Calculations on MnCo4Pd (P2/m) with PBEsol+DMFT yield a long-time d-shell moment in the paramagnet (maximum over sites) of 3.630 μ_B and an instantaneous d-shell moment (maximum over sites) of 3.770 μ_B. With r²SCAN, we obtain for Pd4NbTi (C2/m, #12) (keeping the TiVPd4 lattice) a density of electronic states g(E) within roughly 0.2 eV on either side of the Fermi level of 0.666 states/eV per atom, a modulus of rigidity (Hill average) of 67.66 GPa, a VRH-averaged elastic modulus E of 185.7 GPa, a Poisson's ratio from the Hill-averaged bulk and shear moduli of 0.372, an aggregate compressional wave velocity V_P of 5.560 km/s and a shear sound speed (polycrystalline) of 2.509 km/s.